Computed values

Task: estimate the r2SCAN molecular dynamics result for the recoil ejection of HfBr from the surface of initially bare amorphous HfO2, then modified (O replaced by 2 Br: 2.5 per nm²) (kick along the outward normal to the group HfBr as a whole with ligands that it shared with its neighbours, which has 3 Hf-O, 3 Hf-Br and 1 Br-Hf bonds to the surface and whose Hf lies 1.62 Å below the highest atom, 1.19 nm² cell at 0 K) (remark: not checked against measurements; a learned potential made the glass).
Answer: est. post-escape outward K.E. of HfBr4 (recoil energy 20.29 eV) 2.59 eV, est. post-escape outward K.E. of HfBr4 (recoil energy 21.07 eV) 3.98 eV and est. post-escape outward K.E. of HfBr4 (recoil energy 26.15 eV) 9.66 eV